Q: What does r2SCAN+rVV10 give for a bilayer of α-In2Se3 (fourfold side up) on α-In2Se3 (fourfold side down) sliding from AbBcA BcAaB to AbBcA CaBbC stacking (sites lettered from the bottom, anions in capitals) (remark: not checked against measurements)?
A: The lattice constant (fixed at the monolayer value) is 4.028 Å, the magnitude of the electrostatic potential step across a lone α-In2Se3 layer on this lattice is 1.364 V, the interlayer binding energy (in AbBcA BcAaB stacking) is 16.29 meV/Å² and the peak interlayer shear stress (out of AbBcA BcAaB stacking) is 354 MPa.

Task: estimate the PBEsol ΔSCF on r2SCAN+rVV10 geometries result for a C atom (bonded to 3 H and C; one of 4 alike) of gaseous bis(acetylacetonato)nickel (Ni(acac)2) (free gas-phase molecule) (remark: its lab check passed, but lacked some of these elements).
Answer: C 1s core-electron binding energy (CEBE) relative to vacuum after calibration to a single measured line 290.53 eV and C 1s BE shift from C with 4 bonded H neighbors in CH4 vapor -0.31 eV

Task: estimate the r2SCAN+rVV10 result for Ti-doped wurtzite Al0.67Sc0.33N with Ti on 12.5% of cation sites and charge-compensating vacancies on 4.17% of cation sites (fully relaxed Al24Sc16Ti6N48 supercell, one special quasi-random structure) (remark: this method missed its lab check).
Answer: squared thickness-mode coupling factor k_t² 33.8 %

Q: What does PBE0-D3(BJ)//ωB97X-D3(BJ) give for the gas-phase ion-pair formation e⁻ + Ir(iPr-amd)(CO) → Ir(iPr-amd)⁻ (rearranged) + CO⁺ + e⁻ (iPr-amd: N,N'-diisopropylacetamidinato) (remark: not checked against measurements; includes a large, rough spin-orbit shift; a ground state's spin is unsure)?
A: The thermochemical threshold Eth(0 K) is 16.65 eV.